First-principles data

HSE06 predicts that LiMgYAg (space group Pmm2) (4 + 4 superlattice) has a ΔEf of -0.12 eV/atom.

As measured, In0.5Ga0.5P (phase not stated) has a band gap of 1.8 eV. HSE06 predicts that trigonal ordered In0.5Ga0.5P (space group P3m1) (1 + 1 superlattice) has a calculated VBM–CBM gap of 1.55 eV.

HSE06 predicts that tetragonal CaMgCu2 (space group P4/mmm) (remark: doubtful: it includes the strain energy of another functional's geometry) has a ΔEf of -0.04 eV/atom.

PBEsol gives cubic MoNi3 (space group Pm-3m) a calculated VBM–CBM gap of 0.00 eV.

RPA@r²SCAN gives CoB (space group Pnma) (remark: doubtful: it includes the strain energy of another functional's geometry) a ΔEf of -0.24 eV/atom.

MS0 predicts that trigonal LuScH2Br4 (space group P-3m1) (2 + 2 superlattice) (remark: doubtful: it includes the strain energy of another functional's geometry) has a ΔEf of -1.55 eV/atom.

PET-MAD-S 1.6 (machine-learned potential) predicts that hexagonal TiZnGa (space group P63/mmc) has a Hill shear modulus of 63.85 GPa, an E_VRH of 158.2 GPa, a C11 of 199.2 GPa, a C12 of 60.77 GPa, a C13 of 66.99 GPa and a C33 of 134.2 GPa.

MN15-L gives monoclinic NaLiTiCrSe4 (space group P2/m) (1 + 1 superlattice) (remark: doubtful) a magnetization M of 0.28 μ_B/atom.

PET-OMat-S (machine-learned potential) gives trigonal CsRbZn2Sb2 (space group P-3m1) a ΔEf of -0.37 eV/atom.

BEEF-vdW gives monoclinic CoPtCu (space group C2/m) (remark: doubtful: it includes the strain energy of another functional's geometry) a ΔEf of 0.02 eV/atom.

r2SCAN gives monoclinic Nb2Co2SiGe (space group P21/m) (2 + 2 superlattice) an avg. distance from Ge to its 9 NNs of 2.529 Å and an avg. distance from Si to its 9 NNs of 2.487 Å.

r2SCAN predicts that orthorhombic Lu2NiIrAl4 (space group Amm2) (1 + 1 superlattice) has a D(E) averaged from about 0.4 eV below to about 0.4 eV above EF of 0.453 states/eV per atom.